When TiTaMnNi (F-43m) (on the lattice of TiTaMnIr) is calculated with PBEsol, the density of states within about 0.2 eV of the Fermi level is 1.141 states/eV per atom, the mean Fermi velocity is 2.729 10⁵ m/s and the largest spin moment on one atom is 0.000 μB.
We ran PET-MAD-S 1.6+D3(BJ) (machine-learned potential) on cubic magnesium hexafluorostannate (No. 225) and found that its formation energy is -3.18 eV/atom.